Simulation summary

compound  symmetry  system  functional  result
SrAlGeH  P3m1  +2% biaxial strain in the (10-10) plane  r²SCAN  lowest q = 0 optical phonon frequency ν_opt (minus sign if imaginary) 113.8 1/cm
hexagonal GaZr4SiC2  P-6m2  -  SevenNet-l3i5 (machine-learned potential)  lowest q = 0 optical phonon frequency ν_opt (minus sign if imaginary) 73.26 1/cm
hexagonal PdZrSi  P-62m  -  PBEsol  lowest q = 0 optical phonon frequency ν_opt (minus sign if imaginary) 97.90 1/cm
orthorhombic ordered In0.5Ga0.25Al0.25Sb  Amm2  +0.5% biaxial strain in the (001) plane  MACE-MPA-0 (machine-learned potential)  lowest q = 0 optical phonon frequency ν_opt (minus sign if imaginary) 35.83 1/cm
C10H8Br2Fe  P21  at 2 GPa  HSE06+D3(BJ)  lowest q = 0 optical phonon frequency ν_opt (minus sign if imaginary) 39.51 1/cm
CsNaLiNiO2  I-4m2  -  r²SCAN  lowest q = 0 optical phonon frequency ν_opt (minus sign if imaginary) -534.8 1/cm
trigonal Ni4Co5Al  P3m1  -  SevenNet-0 (machine-learned potential)  lowest q = 0 optical phonon frequency ν_opt (minus sign if imaginary) 44.55 1/cm
tetragonal Al4SbSe3  I4/mmm  -  PBEsol  lowest q = 0 optical phonon frequency ν_opt (minus sign if imaginary) 55.84 1/cm
Hf5In3  Cmmm  -  PET-OMAD-S (machine-learned potential)  lowest q = 0 optical phonon frequency ν_opt (minus sign if imaginary) 65.24 1/cm
hexagonal V3TiC2N2  P-6m2  -  PET-OMat-S (machine-learned potential)  lowest q = 0 optical phonon frequency ν_opt (minus sign if imaginary) 139.2 1/cm
triclinic NaC9H7O7  P-1  -  PBEsol  lowest q = 0 optical phonon frequency ν_opt (minus sign if imaginary) 54.67 1/cm; ⟨ε_∞⟩ 2.694; long-wavelength refractive index n_∞ averaged over polarisation directions 1.641
TcPdO4  P21/c  -  SevenNet-l3i5 (machine-learned potential)  lowest q = 0 optical phonon frequency ν_opt (minus sign if imaginary) 99.05 1/cm
Au2Ni2In2BiSb  Pm  -  PET-OMat-S (machine-learned potential)  lowest q = 0 optical phonon frequency ν_opt (minus sign if imaginary) 33.41 1/cm
tetragonal CoIrZr2  P4/mmm  -  PBEsol  lowest q = 0 optical phonon frequency ν_opt (minus sign if imaginary) 109.9 1/cm
Au9Li  Pmmm  -  PBEsol  lowest q = 0 optical phonon frequency ν_opt (minus sign if imaginary) 22.08 1/cm
tetragonal calcium thiogallate  I4/m  -  PET-MAD-S 1.6 (machine-learned potential)  lowest q = 0 optical phonon frequency ν_opt (minus sign if imaginary) 43.65 1/cm